Computed values

## gas-phase dissociation InMe(nPr) → InMe + nPr
PBE0-D3(BJ)//ωB97X-D3(BJ) results
remark: not checked against measurements
bond dissociation energy at 0 K: 0.92 eV

## gas-phase dissociation SiMe(NH2) → SiMe + NH2
B2GP-PLYP-D3(BJ)//ωB97X-D3(BJ) results
remark: not checked against measurements
bond dissociation energy at 0 K: 4.47 eV